Q: What does LDA+U+SOC give for stannite-type CuMn$_{2}$InSe$_{4}$?
A: The largest local magnetic moment (spin contribution) is 4.503 Bohr magnetons and the largest single-atom μ$_{orb}$ (magnitude) is 0.007 Bohr magnetons.

In experiments on unstrained NiTiO3 (R-3), the ordered moment is 2.3 μB (for Ni, neutron diffraction).
Task: estimate the DFT-LDA result for ilmenite nickel titanium oxide (R$\bar{3}$) (uniaxially strained by +1.5% along [1$\bar{1}$00]) (remark: not the ground state).
Answer: largest local magnetic moment (spin contribution) 1.496 Bohr magnetons

Task: estimate the HSE06 hybrid DFT result for Cs$_{2}$RhClBr$_{5}$ (I4mm).
Answer: largest local magnetic moment (spin contribution) 0.721 Bohr magnetons

Task: estimate the DFT (PBEsol) result for AgMn$_{2}$InTe$_{4}$ (I$\bar{4}$2m) (+1.5% biaxial strain parallel to (001)).
Answer: largest local magnetic moment (spin contribution) 4.113 Bohr magnetons, strain energy E$_{s}$ 1.592 meV/atom and average of the two in-plane principal stresses (tension taken as positive) 0.553 GPa

Q: What does r2SCAN+D3(BJ)-ATM give for Sc$_{3}$VO$_{4}$Br$_{4}$ (Fmm2)?
A: The largest local magnetic moment (spin contribution) is 1.644 Bohr magnetons.

Task: estimate the HLE17 result for Cs$_{2}$MoF$_{5}$ (P4/mmm) (-1.5% biaxial strain parallel to (001)) (remark: not the ground state).
Answer: largest local magnetic moment (spin contribution) 2.661 Bohr magnetons

Q: What does r2SCAN+rVV10 give for KCoO$_{2}$ (P4/nmm) (under biaxial strain of +2% in the (001) plane, other dimensions fixed) (remark: not the ground state)?
A: The largest local magnetic moment (spin contribution) is 2.799 Bohr magnetons, the strain energy E$_{s}$ is 7.865 meV/atom and the average of the two in-plane principal stresses (tension taken as positive) is 4.276 GPa.

Task: estimate the PBEsol+U result for CoPtF$_{6}$ (R$\bar{3}$).
Answer: largest local magnetic moment (spin contribution) 2.776 Bohr magnetons

Task: estimate the EV93 result for CaLa$_{2}$VO$_{6}$ (R$\bar{3}$).
Answer: largest local magnetic moment (spin contribution) 0.917 Bohr magnetons

Task: estimate the r2SCAN+rVV10 result for YFeB$_{2}$O$_{6}$ (R$\bar{3}$) (remark: not the ground state).
Answer: largest local magnetic moment (spin contribution) 4.133 Bohr magnetons

Task: estimate the HSE06 hybrid DFT result for Eu2O2Se (P-3m1) (-3% uniaxial strain along [11-20], other dimensions held).
Answer: largest local magnetic moment (spin contribution) 5.964 Bohr magnetons, strain energy E$_{s}$ 9.840 meV/atom and uniaxial tensile stress (negative in compression) -5.961 GPa

Q: What does B1WC give for CdCrF$_{6}$ (R$\bar{3}$)?
A: The largest local magnetic moment (spin contribution) is 1.898 Bohr magnetons.

Task: estimate the r2SCAN+rVV10 result for NiSnF$_{6}$ (R$\bar{3}$) (5 GPa).
Answer: largest local magnetic moment (spin contribution) 1.760 Bohr magnetons

Task: estimate the HSE06 hybrid DFT result for Mg$_{4}$MnSe$_{2}$Te$_{3}$ (Imm2) (remark: not the ground state).
Answer: largest local magnetic moment (spin contribution) 4.655 Bohr magnetons

Task: estimate the HSE06 hybrid DFT result for CuSnF$_{6}$ (P$\bar{1}$) (uniaxially strained by -4.5% along [010]).
Answer: largest local magnetic moment (spin contribution) 0.867 Bohr magnetons, strain energy E$_{s}$ 2.183 meV/atom and uniaxial tensile stress (negative in compression) -1.095 GPa

Task: estimate the PBEsol+U result for Cu$_{2}$MnZrTe$_{4}$ (Fmm2).
Answer: largest local magnetic moment (spin contribution) 4.460 Bohr magnetons

Task: estimate the RS-DDH result for CuSiO3 (Pmma) (+0.5% biaxial strain in the (001) plane) (remark: not the ground state).
Answer: largest local magnetic moment (spin contribution) 0.780 Bohr magnetons

Q: What does HSE06 hybrid DFT give for EuC$_{2}$ (europium dicarbide) (I4/mmm) (+3% biaxial strain parallel to (001))?
A: The largest local magnetic moment (spin contribution) is 6.881 Bohr magnetons, the strain energy E$_{s}$ is 10.48 meV/atom and the average of the two in-plane principal stresses (tension taken as positive) is 2.848 GPa.

Task: estimate the r2SCAN meta-GGA result for CeZrPd$_{2}$Sb$_{2}$ (C2/m) (uniaxially strained by +3% along [11$\bar{2}$0]).
Answer: largest local magnetic moment (spin contribution) 0.984 Bohr magnetons

Task: estimate the PBE0 result for zircon-type gadolinium orthovanadate.
Answer: largest local magnetic moment (spin contribution) 6.948 Bohr magnetons

Q: What does AM05 give for layered perovskite dirubidium manganese tetrafluoride (remark: not the ground state)?
A: The largest local magnetic moment (spin contribution) is 4.594 Bohr magnetons.

Task: estimate the PBEsol+U result for GdScO$_{2}$ (R$\bar{3}$m) (12 GPa).
Answer: largest local magnetic moment (spin contribution) 6.847 Bohr magnetons

Task: estimate the r2SCAN meta-GGA result for H6 Lu1 Os1 (R-3m) (remark: doubtful: the result may have an error that comes from the set-up or the analysis).
Answer: largest local magnetic moment (spin contribution) 0.405 Bohr magnetons

Task: estimate the rMS-RPBEl result for NiV2O6 (C2/m).
Answer: largest local magnetic moment (spin contribution) 1.574 Bohr magnetons